Computed values

Ag1 Au1 Sn1 in F-43m, no. 216 | SevenNet-l3i5 (machine-learned potential) | min. optical phonon freq. at Γ (imag. as negative): 81.22 cm^-1
As4 Ca1 In2 Sr2 in C2/m, no. 12 | PBEsol | min. optical phonon freq. at Γ (imag. as negative): 41.96 cm^-1